Simulation summary

compound  space group  method  mean free path of conduction electrons at 300 K with the r2SCAN meta-GGA [nm]
NbMoH₄  P4/mmm  phonons alone in r2SCAN, at 300 K  5.6